{"compound": "(001)-oriented strontium metavanadate surface", "space_group": "C2/c, No. 15", "system": "d_slab = 11.2 Å", "method": "HSE06", "IP [eV]": 7.72}
{"compound": "half-Heusler HfRhAs", "system": "neutral interstitial rhodium (Rh_{i}), 24 atoms per supercell, pure elements as reference", "method": "PBEsol", "formation energy E_f [eV]": 1.84}
{"compound": "Ag2CdGeSeTe3", "space_group": "Cm, No. 8", "method": "PBEsol", "computed energy gap [eV]": 0.00}
{"compound": "(100)-oriented orthorhombic antiperovskite Ba3GeO surface", "system": "d_slab = 15.1 Å", "method": "HSE06", "IP [eV]": 1.78}